First-principles data

HSE06 ΔSCF on r2SCAN+rVV10 geometries predicts that a surface Zr atom (bonded to 6 O and H, and to Si of the adsorbate; 1.3 Å below the adsorbate-free surface's top heavy atom) beside reacted Si2H6 (split into SiH3 (on O) and SiH3 (on Zr)) on bare m-ZrO2(-111) surface (coverage 0.75 per nm²) (remark: its lab check passed, but had no case like this; its calibration, in a metal, may not carry over; other products may be lower; less sure, as electrons probably drifted into a level that the hole pulls down; less sure for a transition metal in a compound) has a Zr 3d5/2 binding energy (referenced to the vacuum level of the adsorbate-free surface, calibrated to one measured line) of 186.76 eV.